Computed values

Task: estimate the r2SCAN+rVV10 result for the reaction [C5H7O2]* + Mo(PhEt)2 → [C5H7O2]Mo(PhEt)* + PhEt (Mo(PhEt)2 = bis(ethylbenzene)molybdenum) at a full inhibitor layer of acetylacetone (enol) (bound by Hacac → C5H7O2* + ½ H2; 2.7 per nm²) on clean W(110) (1.48 nm² periodic slab model) (remark: not checked against measurements; from a constrained structure, not a true saddle; the constraint may raise the top).
Answer: transition-state energy relative to the separated reactants 2.91 eV and activation energy E_a referenced to the adsorbed state 3.67 eV

Task: estimate the ωB97X-D3(BJ) result for the gas-phase reaction HfCpCl3 + cyclo[NHSiH2NHSiH2] → Hf(NHSiH2NHSiH2(cyclo[CHCHCHCHCH]))Cl3 (second reactant: a molecular model of a silazane ring of two Si; surface modeled: silicon nitride).
Answer: R_Hf–C (reacting bond in reactant 1) 2.47 angstrom, Mayer bond order in reactant 1 of the Hf–C bond involved in the reaction 1.82 and Hf Hirshfeld charge (first reactant) 0.56 e

Q: What does CCSD(T)//ωB97X-D3(BJ) give for the gas-phase ion-pair formation e⁻ + HfFCl2 → HfFCl⁺ + Cl⁻ + e⁻ (remark: not checked against measurements)?
A: The thermochemical threshold at 0 K is 9.23 eV.

Q: What does r2SCAN ΔSCF on r2SCAN+rVV10 geometries give for a C atom (bonded to H, 2 C and Ru; one of 4 alike) of intact adsorbed tricarbonyl(1,3-cyclohexadiene)ruthenium on hydroxylated (1̄11) surface of monoclinic HfO₂ with 2.3 terminal and 2.3 bridging OH groups per nm² (adsorbed at an areal density of 0.76/nm²) (remark: its lab check passed, but had no case like this)?
A: The C 1s binding energy (referenced to the vacuum level of the adsorbate-free surface, calibrated to one measured line) is 289.95 eV.